Calculated properties

Sb2Ge3O9 [P63/m] | r2SCAN+rVV10 | me*: 1.08 m₀
AlB3N2P2 [Cm] | PBE+D3(BJ) | me*: 0.76 m₀
GeCSi4 [C2221] | r²SCAN | me*: 0.29 m₀
CdCl2 [R-3m], nanosheet, 5-layer stack | r2SCAN+D3(BJ) | me*: 0.38 m₀
ordered InGa0.5Al0.5O3 [R3] | GGA-PBEsol | me*: 0.23 m₀
W3S4Se2 [Cm], nanosheet, 2-layer stack | optB88-vdW | me*: 0.35 m₀
Sc2GeSiO7 [Cm] | optB86b-vdW | me*: 2.29 m₀
CdZn3O4 [Pm] | GGA-PBEsol (remark: doubtful: the gap is so narrow that the bands may be inverted) | me*: 0.07 m₀